First-principles data

SevenNet-l3i5+D3(BJ) (machine-learned potential) gives I₆SnSr₂ [C2/m] a volume of 43.1 Å³ per atom.
PBEsol gives the (100) surface of VGe2 [I4/mmm] (6.5 Å film) a work function of 4.52 eV.
LDA predicts that an ultrathin sheet of GeSeTe [Pmm2] (3L) has a cleavage energy of 0.36 J/m².
r2SCAN+rVV10 predicts that Heusler NbNi₂Sn(110) (slab thickness = 6.5 Å) has a surface energy of 1.85 J/m².
HISS gives Si incorporated on the C sublattice (Si_C) in a sheet of CoC₄N₂H₄Cl₂ (site fraction 1/8) (remark: doubtful: the run may have ended in a false, metastable or unconverged electronic or spin state) an electron affinity of 3.96 eV.
r2SCAN predicts that AgBa₄Zn [P4/mmm] has a density of states within about 0.4 eV of the Fermi level of 0.985 states/eV per atom.
HSE12 predicts that Co incorporated on the Ti sublattice (Co_Ti) in O₂Ti-II (dopant: Co, 6.25%) has a calculated gap between filled and empty levels of 2.129 eV, a net spin moment of the cell of 1 μB and a largest spin moment on one atom of 1.262 μB.
LDA gives HfPdRhSn [F4̄3m] (remark: doubtful: it includes the strain energy of another functional's geometry) a formation energy of -0.73 eV per atom.